DFT results

compound; space group; method; density of states at the Fermi energy [per eV per atom]
tetragonal DyNi4P2; P4_2/mnm, no. 136; DFT (r2SCAN); 0.71